r²SCAN+rVV10 gives BaGe2Br6 [C2/m] a mean Bader basin volume V_Bader of Ba of 27.6 Å^3, a mean Bader basin volume V_Bader of Ge of 21.3 Å^3 and a mean Bader basin volume V_Bader of Br of 37.5 Å^3. r²SCAN predicts that TiV₆Mn₂ [C2/m] has a mean Bader basin volume V_Bader of Ti of 10.3 Å^3, a mean Bader basin volume V_Bader of V of 12.4 Å^3 and a mean Bader basin volume V_Bader of Mn of 15.5 Å^3. r²SCAN+U predicts that Ba2YCr3O8 [P4/mmm] has a mean Bader basin volume V_Bader of Ba of 20.6 Å^3, a mean Bader basin volume V_Bader of Y of 12.1 Å^3, a mean Bader basin volume V_Bader of Cr of 8.4 Å^3 and a mean Bader basin volume V_Bader of O of 12.3 Å^3. r²SCAN+U gives Ba3CuTa2O9 [C2/m] a mean Bader basin volume V_Bader of Ba of 21.4 Å^3, a mean Bader basin volume V_Bader of Cu of 9.2 Å^3, a mean Bader basin volume V_Bader of Ta of 9.0 Å^3 and a mean Bader basin volume V_Bader of O of 12.8 Å^3. r²SCAN predicts that Na₃AgGe [Cmcm] has a mean Bader basin volume V_Bader of Na of 11.2 Å^3, a mean Bader basin volume V_Bader of Ag of 39.2 Å^3 and a mean Bader basin volume V_Bader of Ge of 43.7 Å^3. r²SCAN gives TaMn₄Ru [F-43m] a mean Bader basin volume V_Bader of Ta of 14.7 Å^3, a mean Bader basin volume V_Bader of Mn of 11.8 Å^3 and a mean Bader basin volume V_Bader of Ru of 18.2 Å^3. r²SCAN+rVV10 predicts that terlinguaite (Hg₂OCl) has a mean Bader basin volume V_Bader of Hg of 23.6 Å^3, a mean Bader basin volume V_Bader of O of 13.5 Å^3 and a mean Bader basin volume V_Bader of Cl of 28.0 Å^3. r²SCAN+rVV10 gives Ba2GaSnS5 [Cmc21] a mean Bader basin volume V_Bader of Ba of 25.7 Å^3, a mean Bader basin volume V_Bader of Ga of 13.1 Å^3, a mean Bader basin volume V_Bader of Sn of 18.2 Å^3 and a mean Bader basin volume V_Bader of S of 29.5 Å^3.